| Formula | System | Theory | Remark | Result |
|---|---|---|---|---|
| WO2(C2H5)Cl* → WO2Cl* + C2H5* on W(110) | - | rev-vdW-DF2 | this method missed its lab check | activation energy from the adsorbed reactant 0.61 eV |
| the reaction AlCpCl* → AlCl* + (Cp)* on Al/Ru-terminated RuAl(110) | - | optB88-vdW//rev-vdW-DF2 | the same calculation in rev-vdW-DF2 missed its lab check; an adsorbate's ring lies on the surface, and has nearly left its metal | activation energy from the adsorbed reactant 0.15 eV |
| surface reaction MoBr(a) → Mo(a) + Br(a) over Si-terminated Mo3Si(110) precovered by Si at 14.8 per nm² | slab area 1.35 × 10⁻¹⁴ cm² per cell | RPBE//rev-vdW-DF2 | the surface itself rearranges; the layer has a lower arrangement that the search missed; the layer rearranges into a higher form than its reference, and a lower one may exist | activation energy from the adsorbed reactant 0.64 eV; reverse reaction barrier with respect to separately adsorbed products 0.01 eV |
| the reaction HfCpCl* → Hf(Cp)* + Cl* on Si-terminated HfSi(210) (axes b < c < a) | - | rev-vdW-DF2 | this method missed its lab check | activation energy from the adsorbed reactant 1.25 eV |
| the reaction MoCp(NO)* → Mo(Cp)* + NO* on Mo(111) | - | optB88-vdW//rev-vdW-DF2 | the same calculation in rev-vdW-DF2 missed its lab check; only an estimate, as no saddle converged | activation energy from the adsorbed reactant 0.33 eV |
| the reaction Ti(CH3CH(CH3)O)4* → Ti(CH3CH(CH3)O)3(CH3C(CH3)O)* + H* on Si-terminated C54-TiSi2(111) precovered with 7.7 Cl per nm² | 1.82 nm² cell | r2SCAN+rVV10//rev-vdW-DF2 | the same calculation in rev-vdW-DF2 missed its lab check on clean surfaces' barriers; the surface itself rearranges; an adsorbed state may be short-lived; the layer rearranges into a higher form than its reference, and a lower one may exist; may include a further rebuilding of the surface | activation energy from the adsorbed reactant 1.43 eV |
| the reaction Zr(CH3O)(MeCp)(CH3)* → Zr(CH3O)(CH3)* + (MeCp)* on Si-terminated ZrSi2(021) (axes c < a < b) | - | RPBE//rev-vdW-DF2 | - | activation energy from the adsorbed reactant 1.73 eV |
| the reaction Ru(dmpd)2* → Ru(CH3C(CH2)CHC(CH2)CH2)(dmpd)* + H* on Ru(10-15) precovered with 5.9 NH per nm² | 1.69 nm² cell, dmpd: 2,4-dimethylpentadienyl | optB88-vdW//rev-vdW-DF2 | the same calculation in rev-vdW-DF2 missed its lab check on clean surfaces' barriers; the layer rearranges into a higher form than its reference, and a lower one may exist; the search may have missed a lower arrangement of the layer | activation energy from the adsorbed reactant 0.58 eV; Ea,app (from the gas-phase reactant) -1.14 eV; TS energy shift, covered minus clean surface, gas-referenced 2.58 eV |
| reaction AlH3(N(CH3)3)* → AlH2(N(CH3)3)* + H* on Al/Rh-terminated RhAl(110) precovered with 3.0 PF3 per nm² | slab area 1.01 × 10⁻¹⁴ cm² per cell | RPBE//rev-vdW-DF2 | - | activation energy from the adsorbed reactant 0.07 eV; Ea,app (from the gas-phase reactant) -1.65 eV; TS energy shift, covered minus clean surface, gas-referenced 0.52 eV |
| Si2Cl6* → 2SiCl3* step on Si-terminated NiSi2(111) + 15.6 Ni/nm² | slab area 1.15 × 10⁻¹⁴ cm² per cell | RPBE//rev-vdW-DF2 | only an estimate, as no saddle converged; further bonds break past the saddle; the reactant is unbound in this method, so this means little; the top lies below the separated reactants or products | activation energy from the adsorbed reactant -0.09 eV |
| reaction H2O2* → 2 OH* on Rh(111) precovered with 1.9 (MeCp) per nm² | slab area 1.57 × 10⁻¹⁴ cm² per cell | r2SCAN+rVV10//rev-vdW-DF2 | the same calculation in rev-vdW-DF2 missed its lab check on clean surfaces' barriers; the slab's lower magnetic state isn't used | activation energy from the adsorbed reactant 0.12 eV; reverse reaction barrier with respect to separately adsorbed products 3.20 eV |
| dissociation of adsorbed Pt(cyclo[CCHCHCHCH])(CH3)3 into Pt(CH3)3* and cyclo[CCHCHCHCH]* on Pt(111) | - | RPBE//rev-vdW-DF2 | an adsorbate's ring lies on the surface, and has nearly left its metal; a pose with a barely broken bond is lower; the saddle has no imaginary mode on a rigid slab | activation energy from the adsorbed reactant 0.08 eV |
| reaction Si3H8* → SiH3SiH2* + SiH3* on Ru/Si-terminated CsCl-type RuSi(110) precovered with 6.2 CO per nm² | slab area 0.97 × 10⁻¹⁴ cm² per cell | rev-vdW-DF2 | this method missed its lab check on clean surfaces' barriers; it may split as it lands; the barrier may be too high, as the path starts above the reactants' lowest state; the saddle has no imaginary mode on a rigid slab; the surface itself rearranges | activation energy from the adsorbed reactant 1.03 eV |
| reaction Ir(MeCp)(chd)* → Ir(chd)* + (MeCp)* on Ir(111) precovered with 7.4 O per nm² | 1.61 nm² cell, chd: 1,3-cyclohexadiene | optB88-vdW//rev-vdW-DF2 | the same calculation in rev-vdW-DF2 missed its lab check on clean surfaces' barriers; an adsorbed state may be short-lived; the path may rise further; only an estimate, as no saddle converged | activation energy from the adsorbed reactant 0.84 eV |
| the reaction Al(N(CH3)2)2(MeCp)* → Al(N(CH3)2)(MeCp)* + N(CH3)2* on Al-terminated D023-ZrAl3(110) | - | r2SCAN+rVV10//rev-vdW-DF2 | the same calculation in rev-vdW-DF2 missed its lab check | activation energy from the adsorbed reactant 0.55 eV; Ea,app (from the gas-phase reactant) -2.67 eV |
| the reaction AlH2(acac)* → AlH2* + acac* on Al-terminated NiAl(100) | acac: acetylacetonate | optB88-vdW//rev-vdW-DF2 | the same calculation in rev-vdW-DF2 missed its lab check; a bond is so stretched that an adsorbate may be little more than its pieces | activation energy from the adsorbed reactant 0.92 eV |
| reaction Al(CH3CH(CH2)CH3)3* → Al(CH3CH(CH2)CH3)2* + CH3CH(CH2)CH3* on Al/Sc-terminated Al3Sc(111) precovered with 2.0 acac per nm² | 2.03 nm² cell, acac: acetylacetonate | optB88-vdW//rev-vdW-DF2 | the same calculation in rev-vdW-DF2 missed its lab check on clean surfaces' barriers; the layer rearranges into a higher form than its reference, and a lower one may exist | activation energy from the adsorbed reactant 0.38 eV; Ea,app (from the gas-phase reactant) -0.91 eV |
| the reaction SiH2I2* → SiHI2* + H* on Si-terminated tetragonal WSi2(112) precovered with 14.5 Si per nm² | 1.24 nm² cell | RPBE//rev-vdW-DF2 | the surface itself rearranges; the layer rearranges into a lower form than its reference; an adsorbed state may be short-lived; the search may have missed a lower arrangement of the layer; the reactant is unbound in this method, so this means little | activation energy from the adsorbed reactant 0.48 eV |
| adsorbed CHCCHCCF2 → adsorbed CCCHCCF2 + adsorbed H on θ-CuAl2(101) with Al/Cu termination | - | rev-vdW-DF2 | this method missed its lab check; the surface itself rearranges | activation energy from the adsorbed reactant 1.28 eV; Ea,app (from the gas-phase reactant) -1.81 eV |
| CH3CHCH2(ads) → CH2CHCH2(ads) + H(ads) on Si-terminated PtSi(011), axes b < a < c, at an Pt precoverage of 12.7 nm⁻² | slab area 1.58 × 10⁻¹⁴ cm² per cell | RPBE//rev-vdW-DF2 | the surface itself rearranges; the layer rearranges into a lower form than its reference; the layer has a lower arrangement that the search missed; counts from the reactant's rearranged layer; the layer is metastable | activation energy from the adsorbed reactant 0.79 eV |
| Cl loss from AlCl3* to give AlCl2* and Cl* on the Al-terminated (110) facet of Al3Ta already carrying 15.1 F adatoms per nm² | cell cross-section 1.4 nm^2 | rev-vdW-DF2 | this method missed its lab check on clean surfaces' barriers; the surface itself rearranges; the layer rearranges into a lower form than its reference; it may split as it lands; counts from the reactant's rearranged layer; the search may have missed a lower arrangement of the layer; may include a further rebuilding of the surface | activation energy from the adsorbed reactant 0.19 eV |
| reaction ScCp2Cl* → ScCp2* + Cl* on Sc/Si-terminated ScSi(010) (axes c < a < b) | - | rev-vdW-DF2 | this method missed its lab check | activation energy from the adsorbed reactant 0.27 eV; Ea,app (from the gas-phase reactant) -2.19 eV |
| reaction CoI* → Co* + I* on the Co/Si-terminated CoSi2(110) surface | - | RPBE//rev-vdW-DF2 | - | activation energy from the adsorbed reactant 0.23 eV |
| the reaction CH* → C* + H* on Ni-terminated δ-Ni2Si(100) (axes b < a < c) precovered with 13.4 Si per nm² | 1.05 nm² cell | r2SCAN+rVV10//rev-vdW-DF2 | the same calculation in rev-vdW-DF2 missed its lab check on clean surfaces' barriers | activation energy from the adsorbed reactant 1.92 eV; TS energy shift, covered minus clean surface, gas-referenced -0.13 eV |